Crystal & Symmetry & Case & Functional & Remark & Work function [eV] \\
\hline
tetragonal Mg₄Sc₅Ni & P4/mmm & (110)-oriented surface, thickness t = 9.0 Å & r2SCAN+rVV10 & - & 3.50 \\
GaGe2Bi & I-42d & (110) surface, 8.5 Å film & PBEsol & - & 4.29 \\
orthorhombic Mo₂RhNi & Pmmm & (110)-oriented surface, thickness t = 8.8 Å & r2SCAN+rVV10 & - & 5.01 \\
HfPt₄S₂Se₈ & - & Sb-on-Se substitution (Sb(Se)) (site 6 of 8) in a sheet, site fraction 1/16 & rev-vdW-DF2 & doubtful & 5.53 \\
Sc2Zn & Pnma & (100) surface, 6.1 Å film & PBEsol & - & 2.95 \\
FeNb2S6 & - & sheet & r2SCAN & - & 5.60 \\
trigonal Rh₃Zn₂Sb & P3̄m1 & (112̄0)-oriented surface, thickness t = 4.3 Å & WC & - & 4.44 \\
Ni5Ga4Al & P4/mmm & (110) surface, 8.2 Å film & vdW-DF2 & - & 4.96 \\
monoclinic Sc₂FeC₂ & C2/m & (001)-oriented surface, thickness t = 10.8 Å & r2SCAN+rVV10 & - & 3.11 \\
hexagonal EuAuAs & P6₃/mmc & (112̄0)-oriented surface, thickness t = 8.8 Å & PBEsol & - & 3.64 \\
TiAg2Cu3Al4 & Cm & (010) surface, 8.3 Å film & HSE06 & - & 4.25 \\
tetragonal BaFe₂Si₂ & I4/mmm & (101)-oriented surface, thickness t = 7.6 Å & PBEsol & - & 3.20 \\